Calculated properties

formula & symmetry & case & method & remark & result \\
\hline
reaction Ru(acac)3(g) + 4 SiH2I2(g) → RuSi(s) + SiI4(g) + 3 CH3CHO(g) + 2 CH3CCH(g) + 2 SiI2(g) + 3 CO(g) + 9/2 H2(g) & - & acac: acetylacetonate & RPBE//rev-vdW-DF2 & this method missed its lab check, putting depositions too far uphill & electronic reaction energy ΔE$_r$ 7.55 eV; ΔG$_{rxn}$ (200 °C, each gas at 1 bar) -1.03 eV; ΔG$_{rxn}$ (300 °C, each gas at 1 bar) -2.61 eV; ΔG$_{rxn}$ (400 °C, each gas at 1 bar) -4.19 eV \\
bixbyite In2O3 & Ia-3 & As on In's site, S6-symmetric In site, charge +2, no free-carrier scattering, 1e20 defects/cm³ & HSE06 (partly with r²SCAN force constants) + T-matrix and Boltzmann transport & the same calculation in r2SCAN missed its lab check on dopants that give free carriers & LTC at 300 K with the defect modelled solely by its mass difference ΔM 12.6 W/m·K \\
GaEt3 adsorbed on bare anatase TiO2(101) & - & coverage 0.86 per nm², intact & rev-vdW-DF2//r²SCAN+rVV10 & not checked against measurements & binding energy to the surface (negative if bound) -1.12 eV \\
oxygen diffusion from below toward the Cu(110) surface & - & areal density 1.8 O atoms/nm², from the strongest binding site no more than 2.15 Å below the surface to the strongest one on it & r²SCAN+rVV10 + harmonic transition-state theory on rescaled rev-vdW-DF2 geometries and vibrations & - & common logarithm of the first-order rate constant (s⁻¹) at 200 °C 8.0; common logarithm of the first-order rate constant (s⁻¹) at 300 °C 8.8; common logarithm of the first-order rate constant (s⁻¹) at 400 °C 9.5 \\